Calculated properties

PET-OMAD-S (machine-learned potential) run on Ga2NAs (space group P3m1), (11-20) slab, film thickness 3.6 Å finished: surface formation energy = 0.16 J/m^2
LDA run on rock-salt InN (space group Fm-3m), (001) surface, 4.7 Å film (remark: doubtful: it includes the strain energy of another functional's geometry) finished: surface formation energy = 1.12 J/m^2